Calculations on the Pd-Pt-Ag-Au compound Pd4PtAgAu2 [P4/mmm] with r2SCAN meta-GGA yield a net magnetic moment μ of 0.00 μB per atom.